DFT results

Zr$_3$Si$_3$N$_8$ (space group Pm) | GGA-PBE | density 4.089 g/cm^3 | ⟨d$_{NN}$⟩ 1.834 Å | unit cell dimension a 7.988 Å | unit-cell edge length b 3.177 Å | c 8.386 Å | conventional unit cell angle β 116.2 °
Cu$_2$AlGaS$_4$ (space group I$\bar{4}$) | GGA-PBE | density 3.850 g/cm^3 | ⟨d$_{NN}$⟩ 2.297 Å | unit cell dimension a 5.356 Å | c 10.59 Å | average distance from Ga to its 4 nearest neighbors 2.319 Å | average distance from Al to its 4 nearest neighbors 2.284 Å
Bi4O4IBr3 (space group Pm) | r2SCAN meta-GGA | density 7.474 g/cm^3 | ⟨d$_{NN}$⟩ 2.472 Å | unit cell dimension a 7.477 Å | unit-cell edge length b 3.952 Å | c 9.523 Å | conventional unit cell angle β 90.34 °
Cs$_3$Mg$_3$BrCl$_8$ (space group Cm) | r2SCAN meta-GGA | density 3.305 g/cm^3 | ⟨d$_{NN}$⟩ 2.735 Å | unit cell dimension a 12.67 Å | unit-cell edge length b 7.303 Å | c 9.997 Å | conventional unit cell angle β 114.9 °
BaPb$_3$Ti$_4$O$_{12}$ (space group I4mm) | GGA-PBE | density 6.685 g/cm^3 | ⟨d$_{NN}$⟩ 2.006 Å | unit cell dimension a 7.733 Å | c 9.491 Å | average distance from Pb to its 4 nearest neighbors 2.479 Å | average distance from Ba to its 4 nearest neighbors 2.774 Å
MgZnSi$_2$O$_6$ (space group C2/c) | GGA-PBEsol | density 3.666 g/cm^3 | ⟨d$_{NN}$⟩ 1.702 Å | unit cell dimension a 9.684 Å | unit-cell edge length b 9.123 Å | c 5.302 Å | conventional unit cell angle β 110.7 °
SiGe$_5$ (space group P2$_1$) | GGA-PBEsol | density 5.432 g/cm^3 | ⟨d$_{NN}$⟩ 2.446 Å | unit cell dimension a 5.877 Å | unit-cell edge length b 5.869 Å | c 6.935 Å | conventional unit cell angle β 90.19 °
Li$_4$Al$_3$GaO$_8$ (space group C2) | GGA-PBE | density 2.905 g/cm^3 | ⟨d$_{NN}$⟩ 1.826 Å | unit cell dimension a 7.422 Å | unit-cell edge length b 7.452 Å | c 6.333 Å | conventional unit cell angle β 90.17 °
Ga$_4$Al$_3$InSb$_8$ (space group R3m) | DFT-LDA | density 5.243 g/cm^3 | ⟨d$_{NN}$⟩ 2.635 Å | unit cell dimension a 8.653 Å | c 21.23 Å | average distance from Al to its 4 nearest neighbors 2.642 Å | average distance from In to its 4 nearest neighbors 2.739 Å
BaSO$_3$ (barium sulfite) (space group Pnma) | GGA-PBEsol | density 4.480 g/cm^3 | ⟨d$_{NN}$⟩ 1.774 Å | unit cell dimension a 8.253 Å | unit-cell edge length b 5.555 Å | c 7.030 Å | average distance from Ba to its 9 nearest neighbors 2.846 Å; vs experiment: BaSO3 (P21/m): density 4.44 g/cm³
CaSc$_2$Te$_2$Se$_2$ (space group P2/m) | GGA-PBEsol | density 4.686 g/cm^3 | ⟨d$_{NN}$⟩ 2.748 Å | unit cell dimension a 6.777 Å | unit-cell edge length b 4.042 Å | c 7.171 Å | conventional unit cell angle β 101.6 °
InAlGa2As3Sb (space group Cm) | GGA-PBEsol | density 5.096 g/cm^3 | ⟨d$_{NN}$⟩ 2.501 Å | unit cell dimension a 13.82 Å | unit-cell edge length b 4.168 Å | c 7.207 Å | conventional unit cell angle β 99.82 °
Hf3Zr3N8 (space group R-3m) | GGA-PBEsol | density 8.301 g/cm^3 | ⟨d$_{NN}$⟩ 2.115 Å | unit cell dimension a 6.379 Å | c 15.69 Å | average distance from Hf to its 4 nearest neighbors 2.179 Å | average distance from Zr to its 4 nearest neighbors 2.125 Å
ZrTaNbGa9 (space group Cm) | GGA-PBEsol | density 8.610 g/cm^3 | ⟨d$_{NN}$⟩ 2.680 Å | unit cell dimension a 13.91 Å | unit-cell edge length b 5.386 Å | c 5.156 Å | conventional unit cell angle β 97.81 °
NaBiSn$_2$O$_6$ (space group R3) | GGA-PBEsol | density 7.213 g/cm^3 | ⟨d$_{NN}$⟩ 2.117 Å | unit cell dimension a 5.668 Å | c 14.04 Å | average distance from Sn to its 3 nearest neighbors 2.052 Å
WMoSeS3 (space group P3m1) | rev-vdW-DF2 | density 6.792 g/cm^3 | ⟨d$_{NN}$⟩ 2.436 Å | unit cell dimension a 3.201 Å | c 12.53 Å | average distance from S to its 3 nearest neighbors 2.417 Å